Calculated properties

otherwise Cl-terminated Si(001)-(2×1), reaction SiH2I2(g) → SiH2I* + I* (dissociative adsorption) at the two atoms of one dimer (bare Si and bare Si), 2.36 nm² supercell; transition-state theory on rev-vdW-DF2//r2SCAN+rVV10 (remark: r2SCAN+rVV10 missed its lab check on barriers); lg(r/s⁻¹) per free surface site, gas → TS, 1 Torr, 800 °C 3.9; lg(r/s⁻¹) per free surface site, gas → TS, 1 Torr, 1000 °C 3.4; log₁₀ of the first-order rate constant for reaction from the adsorbed state, in s⁻¹, at 400 °C 11.6; log₁₀ of the first-order rate constant for reaction from the adsorbed state, in s⁻¹, at 600 °C 11.7; log₁₀ of the first-order rate constant for reaction from the adsorbed state, in s⁻¹, at 800 °C 11.8; log₁₀ of the first-order rate constant for reaction from the adsorbed state, in s⁻¹, at 1000 °C 11.8
α-quartz SiO2(0001) with a geminal silanol density of 9.7 × 10^14 OH/cm², etch step (*O)2Si(OH)2 + H2O(g) → (*O)Si(OH)3 + *OH (H2O breaking the Si-O back bond), 1.44 nm² supercell; transition-state theory on r2SCAN+rVV10 (remark: this method missed its lab check on barriers); log10 of the pseudo-first-order rate constant in s⁻¹ per free site, from the gas at 1 Torr and 25 °C -20.9; log10 of the pseudo-first-order rate constant in s⁻¹ per free site, from the gas at 1 Torr and 250 °C -11.1; log10 of the pseudo-first-order rate constant in s⁻¹ per free site, from the gas at 1 Torr and 600 °C -5.8; log10 of the first-order rate constant in s⁻¹ for reaction of the adsorbed reactant at 25 °C -18.6; log10 of the first-order rate constant in s⁻¹ for reaction of the adsorbed reactant at 250 °C -5.4; log10 of the first-order rate constant in s⁻¹ for reaction of the adsorbed reactant at 600 °C 1.6
otherwise H-terminated Si(001)-(2×1), reaction GeCl4(g) → GeCl3* + Cl* (dissociative adsorption) at the two atoms of one dimer (bare Ge and bare Ge), 2.36 nm² supercell; transition-state theory on r2SCAN+rVV10 (remark: this method missed its lab check on barriers); lg(r/s⁻¹) per free surface site, gas → TS, 1 Torr, 400 °C 2.8; lg(r/s⁻¹) per free surface site, gas → TS, 1 Torr, 600 °C 2.6; lg(r/s⁻¹) per free surface site, gas → TS, 1 Torr, 800 °C 2.5; lg(r/s⁻¹) per free surface site, gas → TS, 1 Torr, 1000 °C 2.4; log₁₀ of the first-order rate constant for reaction from the adsorbed state, in s⁻¹, at 400 °C 10.8; log₁₀ of the first-order rate constant for reaction from the adsorbed state, in s⁻¹, at 600 °C 11.2